## H_i in amorphous InGaZnO4 generated with a cooling rate of 270 K/ps, sample #8, 168 atoms
HSE results
remark: a learned potential made the glass; the activation energy is too high, to judge by measurements
long-range diffusion barrier relative to the most stable site, q = +1: 1.21 eV